Computed values

| Formula | Space group | Method | Result | expt. |
|---|---|---|---|---|
| GaAlBr4 | I-42m | r²SCAN+D4 | density 3.52 g/cm^3; E_hull (compound itself excluded from the hull) 13 meV atom⁻¹ | - |
| Ba3 P3 Pd2 Zn1 | P-62m | r²SCAN | density 5.91 g/cm^3; E_hull (compound itself excluded from the hull) 11 meV atom⁻¹; cohesive energy 3.94 eV atom⁻¹; N(E_F) 0.23 per eV per atom | - |
| HfNbWMo3 | P4mm | r²SCAN | density 12.21 g/cm^3; E_hull (compound itself excluded from the hull) 46 meV atom⁻¹; cohesive energy 6.37 eV atom⁻¹; N(E_F) 0.51 per eV per atom | - |
| Al1 Na1 S4 Sn1 | I-4 | r²SCAN | density 2.74 g/cm^3; E_hull (compound itself excluded from the hull) 32 meV atom⁻¹; cohesive energy 3.81 eV atom⁻¹ | - |
| Ge1 Pb1 Se4 Sr1 | Ama2 | r²SCAN+rVV10 | density 5.72 g/cm^3; E_hull (compound itself excluded from the hull) -6 meV atom⁻¹; cohesive energy 3.87 eV atom⁻¹ | - |
| Na2ScInO4 | R-3m | r²SCAN+rVV10 | density 4.72 g/cm^3; cohesive energy 5.11 eV atom⁻¹ | - |
| Ba1 Br3 Na1 | Pnma | r²SCAN | density 4.10 g/cm^3; E_hull (compound itself excluded from the hull) 18 meV atom⁻¹; cohesive energy 3.65 eV atom⁻¹ | - |
| Cu2 Ge1 Li1 | Fm-3m | r²SCAN | density 6.91 g/cm^3; E_hull (compound itself excluded from the hull) 16 meV atom⁻¹; cohesive energy 3.48 eV atom⁻¹; N(E_F) 0.23 per eV per atom | - |
| N2 Sc1 Ta1 | P63/mmc | r²SCAN | density 9.83 g/cm^3; cohesive energy 7.26 eV atom⁻¹; N(E_F) 0.01 per eV per atom | - |
| HgInPb | P3m1 | r²SCAN | density 10.34 g/cm^3; E_hull (compound itself excluded from the hull) 27 meV atom⁻¹; cohesive energy 1.88 eV atom⁻¹; N(E_F) 0.40 per eV per atom | - |
| VP4 | C2/c | PBEsol | density 3.79 g/cm^3; N(E_F) 0.43 per eV per atom | - |
| B8 BaO | - | r²SCAN | density 6.20 g/cm^3; E_hull (compound itself excluded from the hull) 15 meV atom⁻¹; cohesive energy 5.18 eV atom⁻¹ | BaO (Fm-3m): cohesive energy = 5.15 eV per atom (from formation heats); BaO (halite, Fm-3m): density = 6.09 g/cm³ (calculated from molar volume) |
| Au1 Cl4 Tl1 | C2/c | r²SCAN+rVV10 | density 5.56 g/cm^3; E_hull (compound itself excluded from the hull) -43 meV atom⁻¹; cohesive energy 2.70 eV atom⁻¹ | - |
| full-Heusler HoPd2Bi | - | r²SCAN | density 12.04 g/cm^3; E_hull (compound itself excluded from the hull) 113 meV atom⁻¹; N(E_F) 0.26 per eV per atom | - |
| F9 Hg6 P1 Te4 | P3m1 | r²SCAN | density 6.20 g/cm^3; E_hull (compound itself excluded from the hull) 34 meV atom⁻¹; cohesive energy 2.61 eV atom⁻¹ | - |
| Li3 Rh1 | Fm-3m | r²SCAN | density 3.84 g/cm^3; E_hull (compound itself excluded from the hull) 94 meV atom⁻¹; N(E_F) 0.22 per eV per atom | - |
| defect chalcopyrite HgAl2S4 | - | r²SCAN | density 3.99 g/cm^3; E_hull (compound itself excluded from the hull) -32 meV atom⁻¹; cohesive energy 3.77 eV atom⁻¹ | density = 4.11 g/cm³ (tetragonal, chalcopyrite type, X-ray density) |
| Hg1 Pt3 Tl2 | P6/mmm | r²SCAN | density 15.32 g/cm^3; E_hull (compound itself excluded from the hull) 16 meV atom⁻¹; cohesive energy 3.74 eV atom⁻¹; N(E_F) 0.417 per eV per atom | - |
| Ba3 O1 Sn1 | Imma | HSE06 | density 5.57 g/cm^3; E_hull (compound itself excluded from the hull) -52 meV atom⁻¹ | - |
| antiperovskite Li3SeF | - | r²SCAN+rVV10 | density 3.21 g/cm^3; E_hull (compound itself excluded from the hull) 56 meV atom⁻¹; cohesive energy 3.77 eV atom⁻¹ | - |
| LuMn2Si2 | I4/mmm | r²SCAN | density 7.45 g/cm^3; E_hull (compound itself excluded from the hull) -49 meV atom⁻¹; cohesive energy 4.64 eV atom⁻¹; N(E_F) 0.37 per eV per atom | - |
| Ba2 Bi2 Sb1 | Immm | r²SCAN+rVV10 | density 7.18 g/cm^3; E_hull (compound itself excluded from the hull) 39 meV atom⁻¹; cohesive energy 3.42 eV atom⁻¹; N(E_F) 0.44 per eV per atom | - |
| Bi1 Ca1 Na1 Se3 | C2/m | r²SCAN+rVV10 | density 5.38 g/cm^3; E_hull (compound itself excluded from the hull) 12 meV atom⁻¹; cohesive energy 3.67 eV atom⁻¹ | - |
| NaVO3·H2O | P1 | r²SCAN+rVV10 | density 2.89 g/cm^3; cohesive energy 4.63 eV atom⁻¹ | - |